Computed values

Compound  System  Theory  Remark  +2/+1 CTL relative to the Al$_{0.25}$Ga$_{0.75}$N VBM [eV]
an O vacancy near the interface of Al2O3 on Al0.25Ga0.75N(0001)  1.1 Å into the amorphous Al2O3 from interface 2, the N face, (000-1), of Al0.25Ga0.75N against Al2O3  TASK  one site in one model; a metastable level in HSE06; a nearby site is lower; a lower state of another sort isn't counted; the defect moves or rebonds away from this site; a lower structure may be missing; the same calculation in HSE06 missed its lab check  1.03